At the r2SCAN+rVV10 level, orthorhombic ThY2Te3 (space group Immm) shows a density of 7.39 g/cm³, an energy above competing phases of 75 meV/atom, a cohesive energy of 5.18 eV/atom and a states at Fermi level of 0.69 per eV per atom.

According to PBE, cubic PbCa3 (space group Pm-3m) has a density of 4.15 g/cm³, an energy above competing phases of 36 meV/atom, a cohesive energy of 2.55 eV/atom and a states at Fermi level of 0.28 per eV per atom.

At the r2SCAN level, monoclinic ScNaB2O5 (space group P21/c) shows a density of 2.86 g/cm³, an energy above competing phases of -16 meV/atom and a cohesive energy of 6.44 eV/atom.

At the r2SCAN+rVV10 level, tetragonal VBO4 (space group I-4) shows a density of 2.63 g/cm³, an energy above competing phases of 35 meV/atom and a cohesive energy of 6.27 eV/atom.

At the r2SCAN level, hexagonal NbCuS2 (space group P63mc) shows a density of 5.60 g/cm³, an energy above competing phases of 29 meV/atom, a cohesive energy of 5.03 eV/atom and a states at Fermi level of 0.03 per eV per atom.

Measurements on SrAlSiN3 (orthorhombic, Cmc21) find a density of 4.145 g/cm³ (calculated from X-ray cell). At the r2SCAN+rVV10 level, SrAlSiN3 (space group Cc) shows a density of 4.21 g/cm³, an energy above competing phases of 1 meV/atom and a cohesive energy of 5.68 eV/atom.

At the r2SCAN level, Ba2ScGaO5 (space group Imma) shows a density of 5.67 g/cm³, an energy above competing phases of -11 meV/atom and a cohesive energy of 5.83 eV/atom.

As measured, ThGeSe (P4/nmm) has a density of 8.91 g/cm³ (from X-ray cell). According to r2SCAN+rVV10, monoclinic ThGeSe (space group P21/m) has a density of 8.79 g/cm³, a cohesive energy of 5.83 eV/atom and a states at Fermi level of 0.113 per eV per atom.

Measurements on ThGeTe (tetragonal) find a density of 8.97 g/cm³ (powder, X-ray density). According to PBEsol, tetragonal ThGeTe (space group I4/mmm) has a density of 9.11 g/cm³ and a states at Fermi level of 0.20 per eV per atom.

At the r2SCAN level, orthorhombic Mg4PrCa2Ge4 (space group Immm) shows a density of 4.08 g/cm³, an energy above competing phases of 34 meV/atom and a states at Fermi level of 0.24 per eV per atom.

According to r2SCAN, FrGaF4 (space group P-62m) has a density of 5.75 g/cm³ and an energy above competing phases of -24 meV/atom.

At the r2SCAN level, cubic PdLi2H6 (space group Fm-3m) shows a density of 2.83 g/cm³, an energy above competing phases of 46 meV/atom and a cohesive energy of 2.59 eV/atom.

At the r2SCAN+U level, Ag2MnTeO6 (space group P-31c) shows a density of 6.45 g/cm³ and an energy above competing phases of -37 meV/atom.

At the r2SCAN level, Hf2Ge3Te (space group Cmcm) shows a density of 9.34 g/cm³, a cohesive energy of 5.06 eV/atom and a states at Fermi level of 0.19 per eV per atom.

At the r2SCAN+rVV10 level, Zr6CI12 (space group R-3) shows a density of 5.60 g/cm³, an energy above competing phases of -4 meV/atom and a cohesive energy of 4.32 eV/atom.

According to r2SCAN+rVV10, orthorhombic SnThTe3 (space group Pnma) has a density of 7.14 g/cm³, an energy above competing phases of 17 meV/atom and a cohesive energy of 4.42 eV/atom.

At the r2SCAN+rVV10 level, tetragonal ZnRh2KAs (space group I4/mmm) shows a density of 6.65 g/cm³, a cohesive energy of 3.95 eV/atom and a states at Fermi level of 0.62 per eV per atom.

At the r2SCAN level, RhCu2Be2 (space group P4/mmm) shows a density of 7.91 g/cm³, an energy above competing phases of 53 meV/atom, a cohesive energy of 4.48 eV/atom and a states at Fermi level of 0.27 per eV per atom.

At the r2SCAN level, cubic TlAuY (space group F-43m) shows a density of 10.41 g/cm³, a cohesive energy of 3.82 eV/atom and a states at Fermi level of 1.224 per eV per atom.

According to r2SCAN, hexagonal AuCoO2 (space group P63/mmc) has a density of 10.92 g/cm³, an energy above competing phases of -69 meV/atom and a cohesive energy of 4.38 eV/atom.

According to r2SCAN+rVV10, tetragonal Au2Hf (space group I4/mmm) has a density of 17.50 g/cm³, a cohesive energy of 5.38 eV/atom and a states at Fermi level of 0.36 per eV per atom.

According to r2SCAN, rhombohedral Al2Ga3Ni5 (space group R-3m) has a density of 7.81 g/cm³, an energy above competing phases of 23 meV/atom, a cohesive energy of 4.39 eV/atom and a states at Fermi level of 0.40 per eV per atom.

At the r2SCAN level, Sr3La4O9 (space group P-3m1) shows a density of 5.89 g/cm³, an energy above competing phases of 26 meV/atom and a cohesive energy of 6.30 eV/atom.

According to r2SCAN+rVV10, trigonal RaRb2O2 (space group P-3m1) has a density of 5.73 g/cm³, an energy above competing phases of 36 meV/atom and a cohesive energy of 3.49 eV/atom.